NbW3Al2N6 (No. 146), C_N (site 3 of 4), doped with 16.7% carbon | PBEsol+DMFT | largest lasting moment of a d shell in the paramagnet 0.038 μB | largest instantaneous moment of a d shell 1.575 μB
MgYPt2 (No. 225) | PBEsol | formation energy -0.96 eV per atom